Computed values

## cubic InCo2Ti in Fm-3m
r2SCAN results
remark: doubtful
lowest optical phonon at the zone centre (negative if imaginary): 200.6 cm⁻¹

## tetragonal Cu2YSi2 in I4/mmm
PBEsol results
volume: 15.3 Å³ per atom

## tetragonal Ga3Y6Mg2Si in I4mm, (001) biaxial strain, ε = -2.4%
r2SCAN results
strain normal to the (001) plane: 3.636 %

## orthorhombic Ti2HfC in Cmmm
r2SCAN results
volume: 15.6 Å³ per atom

## tetragonal Ag2AuSc in P4mm
vdW-DF2 results
density of states within about 0.2 eV of the Fermi level: 0.526 states/eV per atom
mean Fermi velocity: 4.616 10⁵ m/s

## tetragonal Pt3Mo in I4/mmm
rMS-RPBEl results
density of states within about 0.2 eV of the Fermi level: 0.741 states/eV per atom
mean Fermi velocity: 4.420 10⁵ m/s

## cubic GaAg3 in Pm-3m, (111) biaxial strain, ε = -0.8%
PBEsol results
remark: without LO-TO splitting
highest zone-center phonon: 179 cm⁻¹

## AlRhF6 in R-3, -3% uniaxial strain along [1-100]
r2SCAN results
lattice constant c: 13.23 Å
density: 4.647 g/cm³
mean distance to the nearest neighbour: 1.827 Å
shortest distance from F to its first shell of neighbours: 1.802 Å
longest distance from F to its first shell of neighbours: 1.982 Å
mean transverse strain: 0.530 %

## trigonal BaSWO6 in P3
RPA@r2SCAN results
remark: doubtful: it includes the strain energy of another functional's geometry
formation energy: -2.18 eV per atom

## trigonal ordered ZrPtSe3.5Te0.5 in P3m1
r2SCAN+D3(BJ) results
lowest optical phonon at the zone centre (negative if imaginary): 19.19 cm⁻¹

## monoclinic HgCu2SiSeTe3 in Cm, -2.4% [100] uniaxial strain
PET-OMAD-S (machine-learned potential) results
remark: without LO-TO splitting
highest zone-center phonon: 368 cm⁻¹

## tetragonal GaIn2AsP2 in I-4m2
LDA results
remark: without LO-TO splitting
highest zone-center phonon: 337 cm⁻¹

## tetragonal MgIn2S4 (magnesium thioindate) in P-42m
HSE06 results
remark: without LO-TO splitting
highest zone-center phonon: 341 cm⁻¹

## tetragonal Ru2YGeSi in I4mm
HSE06 results
lowest optical phonon at the zone centre (negative if imaginary): 129.7 cm⁻¹

## tetragonal Al3Mn4Si in P4/mmm, (001) biaxial strain, ε = +1.5%
MACE-MPA-0 (machine-learned potential) results
remark: without LO-TO splitting
highest zone-center phonon: 274 cm⁻¹

## Sn4S7O in P1
HSE06 results
computed smallest direct gap: 2.637 eV